1. α-aluminum(III) oxide, substitutional calcium on the aluminum site next to substitutional silicon on the aluminum site, charge +2, spin 1, about C1 symmetry, nucleus: O with 3 Al at 1.86 to 1.94 Å, 1 O at 2.13 Å and 1 Ca at 2.14 Å, 5.82 Å from the atom with the most spin: hybrid DFT (HSE06) a_iso(¹⁷O) -33.9 MHz, anisotropic ¹⁷O hyperfine coupling constant b (A∥ = a + 2b) -35.8 MHz, ¹⁷O CQ -6.70 MHz, η 0.29, spin-up minus spin-down electron count in the atom's Voronoi cell 0.428 electrons, atomic s spin population ρs (PAW sphere) 0.011 electrons
2. ferroelectric orthorhombic hafnium(IV) oxide, substitutional titanium on the hafnium site next to an oxygen self-interstitial, charge +1, spin 1/2, about C1 symmetry, nucleus: O with 1 Ti at 1.99 Å and 2 Hf at 2.09 to 2.12 Å, 3.34 Å from the atom with the most spin: PBEsol on HSE06 geometries (remark: this charge is never the stable one; the electron may be partly the host's own) a_iso(¹⁷O) -3.36 MHz, anisotropic ¹⁷O hyperfine coupling constant b (A∥ = a + 2b) -5.07 MHz, ¹⁷O CQ -2.08 MHz, spin-up minus spin-down electron count in the atom's Voronoi cell 0.032 electrons